Simulation summary

rhombohedral Ge5Si3 [R3m] (+1.2% uniaxial strain along [11-20]) was studied in DFT-PBEsol, where its energy relative to the unstrained cell equals 1.330 meV/atom and its uniaxial stress, positive in tension equals 1.631 GPa.

Within PET-OMat-S (machine-learned potential), orthorhombic Cu2Se3Si [Imm2] is found to have a volume of 21.3 Å³/atom.

Within DFT-r2SCAN, orthorhombic AlGaIn3Sb5 [Imm2] is found to have a hole mass (harmonic mean over directions) of 0.062 m_e.

Within DFT-r2SCAN, monoclinic Cd2Hg2SSe3 [C2] is found to have a highest zone-centre vibration of the computed cell of 262.0 cm⁻¹ and an energy of mixing from CdHgSe2 and CdHgS2 in the I-42d structure of 2.462 meV/atom.

Within PBE0, tetragonal As4CdGe2Mg [I-4] is found to have a lowest optical phonon at the zone centre (negative if imaginary) of 60.80 cm⁻¹.

tetragonal Ge2LaO8Ta [I-4m2] was studied in DFT-r2SCAN (remark: doubtful: two programs disagree under PBEsol), where its lattice thermal conductivity along the c axis at 300 K equals 4.030 W/(m K).

KNaTl2Cl4 [P2/m] was studied in DFT-r2SCAN, where its lowest optical phonon at the zone centre (negative if imaginary) equals 29.34 cm⁻¹, its mean electronic relative permittivity equals 3.109 and its long-wavelength refractive index (mean over directions) equals 1.763.

orthorhombic Cu2HgS2Se2Si [Fmm2] was studied in PET-OMAD-S (machine-learned potential), where its shear modulus (Hill average) equals 24.11 GPa, its Young's modulus (Hill average) equals 65.07 GPa, its Poisson's ratio (Hill average) equals 0.349, its longitudinal speed of sound in a polycrystal equals 4.201 km/s, its transverse speed of sound in a polycrystal equals 2.021 km/s and its elastic Debye temperature equals 247.9 K.

Bi2SiO5 [Cmc21] (-0.5% biaxial strain in the (100) plane) was studied in DFT-PBEsol, where its energy relative to the unstrained cell equals 0.320 meV/atom and its mean in-plane stress, positive in tension equals -0.745 GPa.

tetragonal As2CdSi [P-4m2] was studied in DFT-PBEsol, where its bulk modulus equals 65 GPa.

Within DFT-HSE06, B2NP [Pmn21] is found to have a calculated smallest direct gap of 1.669 eV.

rhombohedral AgCaZn2 [R-3m] was studied in r2SCAN+SOC, where its density of states within about 0.2 eV of the Fermi level equals 0.429 states/eV per atom and its mean Fermi velocity equals 8.126 10⁵ m/s.